Computed values

| formula | space group | system | functional | remark | magnetic moment per atom [μ_B/atom] |
|---|---|---|---|---|---|
| tetragonal Cr2As | No. 129 | (001) facet, t_film = 18.7 Å | DFT (r2SCAN) | - | 1.87 |
| LiFeSi2O6 | C2/c | - | DFT-PBEsol | not the ground state | 0.50 |